DFT results

r2SCAN predicts that SrCaNI in R3̄m, No. 166 has a conduction-band effective mass of 0.53 m_0.
mTASK predicts that Zn₄STe₃ in P4̄3m, No. 215 has a calculated band gap Eg of 2.4 eV.
HISS gives the (100) surface of LaIrRhAs₂ in P4/nmm, No. 129 (thickness t = 4.3 Å) (remark: doubtful) a work function φ of 3.8 eV.
Stillinger-Weber (force field) gives the (100) surface of Hg₃Zn₂Te₅ in Imm2, No. 44 (thickness t = 8.9 Å) a surface energy per unit area of 0.5 J/m².
HSE06 gives vanadium digermanide in P6₂22, No. 180 (remark: doubtful: it includes the strain energy of another functional's geometry) a formation energy per atom of -0.2 eV per atom.
r2SCAN gives Sr₃CaZn₂ in P4/mmm, No. 123 a mean atomic volume of 36 Å³ per atom.
OFR2 predicts that neutral H in an interstitial position in TaMoS₂Te₂ in Pm, No. 6 (24-atom cell, chemical potentials of the pure elements) (remark: doubtful: it includes the strain energy of another functional's geometry) has a defect formation energy of -0.3 eV.
PET-OMat-S (machine-learned potential) gives MgCo4Ge6 in I-42m a mean atomic volume of 15 Å³ per atom.
HISS gives a sheet of Hf3ZrS2Se6 in Pm (1 layer) (remark: doubtful) a conduction-band effective mass of 0.39 m_0.
r2SCAN gives a Cd-for-Ga substitution (next to 6 Mg and 3 Sc) in MgScGa in P31m, No. 157 (on 1 of 9 sublattice sites) a substitution energy of 0.7 eV.
PBEsol gives the (101) surface of NbPd in P4/mmm, No. 123 (thickness t = 9.2 Å) a work function φ of 4.7 eV.
PBEsol gives Bi₂PbSnO₆ in R3, No. 146 a conduction-band effective mass of 0.82 m_0.
LDA predicts that the (11-20) surface of LaYSeS in R3m (12.1 Å film) has a work function φ of 2.8 eV.
LDA predicts that the (100) surface of In₂AlN₂As in Imm2, No. 44 (thickness t = 9.2 Å) has an ionisation energy of 5.3 eV.
CAM-B3LYP predicts that N substituting for As (site 2 of 3) in In8As7Sb in R3 (1 in 14) (remark: doubtful) has a calculated largest spacing between adjacent energy levels near the Fermi level of 1.120 eV and a calculated energy gap between occupied and unoccupied states of 1.120 eV.
r2SCAN predicts that the (100) surface of EuGa₂Al₂ in I4/mmm, No. 139 (thickness t = 6.3 Å) has an average DOS within approximately ±0.2 eV of the Fermi level of 0.793 states/eV per atom and a maximum local spin moment of 6.995 μ_B.
r²SCAN+D4 gives a 2D sheet of BiInSb₂Se₆ in Cm, No. 8 (1-layer slab) (remark: doubtful) an ionisation energy of 5.6 eV.
BLYP gives Ca6SnSiO2 in I4/mmm (remark: doubtful: it includes the strain energy of another functional's geometry) a formation energy per atom of -1.7 eV per atom.
vdW-DF2 gives Be2MgZnGe4N8 in Pm (remark: doubtful: it includes the strain energy of another functional's geometry) a formation energy per atom of -0.3 eV per atom.
PBEsol gives the (101) surface of U₂SbN₂ in I4/mmm, No. 139 (thickness t = 10.9 Å) a mean nearest-neighbor separation of 2.352 angstrom, a film thickness measured between the outermost atomic centers of 9.377 angstrom and a minimum interatomic distance of 2.093 angstrom.
HSE06 gives Ni2ZnSn4 in C2/m a calculated band gap Eg of 0.0 eV.
r2SCAN predicts that the (10-10) surface of AuCu5 in P-62m (15.6 Å film) has a work function φ of 4.4 eV.
PBEsol predicts that a Ga-for-Zn substitution (site 2 of 2) in HgZnTe₂ in P2, No. 3 (on 1 of 6 sublattice sites) (remark: doubtful) has a substitution energy of 0.7 eV.
r2SCAN gives the (110) surface of MnCu₂Ga in Fm3̄m, No. 225 (thickness t = 4.1 Å) a work function φ of 4.4 eV.
r2SCAN gives Al₃GaSi₂O₁₀ in Cm, No. 8 a mean atomic volume of 9 Å³ per atom.
TM predicts that the (001) surface of Sc5CN4 in I4/m (6.7 Å film) has a work function φ of 4.1 eV.
optB86b-vdW predicts that the (112̄0) surface of LaZrPd₂Sb₂ in P3̄m1, No. 164 (thickness t = 9.1 Å) (remark: doubtful: it includes the strain energy of another functional's geometry) has a surface energy per unit area of 1.3 J/m².
r2SCAN gives a Sn-for-Ga substitution (site 4 of 4) in In₃Ga₄P₇ in R3m, No. 160 (on 1 of 12 sublattice sites) a cell parameter a of 4.026 angstrom, a c-axis lattice parameter of 68.69 angstrom and an atomic volume change ΔΩ/Ω0 of 1.733 %.
vdW-DF-C09 gives a 2D sheet of LiCrBr₄ in P2/m, No. 10 (1-layer slab) an E_vac − E_CBM of 5.3 eV.
r2SCAN predicts that Pb substituting for In in In2MnZr2S6 in C2/m (1 in 6) (remark: not the ground state) has a cell parameter a of 6.395 angstrom, a unit-cell parameter b of 11.13 angstrom, a c-axis lattice parameter of 7.631 angstrom, an avg. dopant–NN distance (6 neighbors) of 3.017 angstrom and an atomic volume change ΔΩ/Ω0 of -1.650 %.
r2SCAN gives FePt₃Ga in C2/c, No. 15 a magnetic moment of 0.8 μ_B/atom.
r2SCAN gives Zr3TaPt2Ge4 in Cm a formation energy per atom of -0.8 eV per atom.